First-principles data

Formula; Case; Functional; Remark; Δ⟨BE(O 1s) − BE(Zn 2p)⟩ vs crystalline ZnO, max over 8 quenched samples [eV]; Sample-to-sample variation (1σ) of the shift in the average O 1s minus Zn 2p binding-energy separation for 8 quenched samples [eV]
amorphous Ga-Zn oxide (Ga:Zn = 5:1); defect-free; r2SCAN ΔSCF; "such values missed their lab check; a learned potential made the glass"; 0.13; 0.09